Formula, Space group, Method, Bulk modulus B0 [GPa]
Co-Au-Cu-Sn compound Co2AuCu3Sn6, P312, GGA-PBEsol, 108
La-Y compound La2Y3, R-3m, GGA-PBEsol, 37
niobium platinum germanide NbPtGe, P21/m, MACE-MPA-0 (machine-learned potential), 214
Zn3S2Te, P63mc, Stillinger-Weber (force field), 106
Sc-Hf-Co compound Sc2Hf2Co3, R-3m, PET-OMat-S (machine-learned potential), 117
Mn-Co-Pd-Au compound MnCoPdAu6, Cm, r²SCAN, 150
GaSeF, Pnnm, SevenNet-l3i5+D3(BJ) (machine-learned potential), 28
vanadium molybdenum boride V3MoB4, Pm, r²SCAN, 297
Mn2ZnO6, P-31m, GGA-PBEsol, 163
CuSbS, Pnma, GGA-PBEsol, 66
radium strontium cadmium antimonide RaSrCdSb2, Cmc21, PET-MAD-S 1.6 (machine-learned potential), 33
Fe5Pt2PdNi2, P4/mmm, GGA-PBEsol, 219
Mg-Pd-Ni-In compound MgPdNiIn, F-43m, MACE-MPA-0 (machine-learned potential), 106
In5NP3As, Cm, GGA-PBEsol, 71
InSc3Si4O14, R-3m, GGA-PBEsol, 254
Hf-Ru-Ga compound HfRuGa, P-62m, SevenNet-l3i5 (machine-learned potential), 184
Mg4SiGeO8, F-43m, SevenNet-0+D3(BJ) (machine-learned potential), 170
SnZn2SiN4, Pmn21, MACE-MPA-0 (machine-learned potential), 157
Hg2Cd2SSe3, Amm2, r²SCAN, 53
Co-Pd-Ni compound Co2PdNi, I-4m2, PET-OMat-S (machine-learned potential), 162
Fe-Pd-Pt-Ni compound Fe4PdPtNi10, P2/m, MACE-MPA-0 (machine-learned potential), 206
VNi2Zn, P4/mmm, GGA-PBEsol, 197
Zn2Ta3NbN8, R-3m, GGA-PBEsol, 220
AlSiO3, P-31m, MACE-MPA-0 (machine-learned potential), 131
zinc indium fluoride ZnInF6, R-3, GGA-PBEsol, 17
Nb-Mo compound Nb2Mo3, R-3m, MACE-MPA-0 (machine-learned potential), 271
strontium calcium zinc silicide SrCaZn2Si2, P-3m1, PET-OMat-S (machine-learned potential), 51
Al8PtCuGd2Ge4, C2/m, MACE-MPA-0 (machine-learned potential), 80
cerium tin sulfide Ce3SnS8, Pm-3m, SevenNet-0 (machine-learned potential), 69
ScLu3C2F4, Cm, HSE, 90
CrPd5Ru3, Imm2, MACE-MPA-0 (machine-learned potential), 179
CoPt2Cu4, Immm, MACE-MPA-0 (machine-learned potential), 168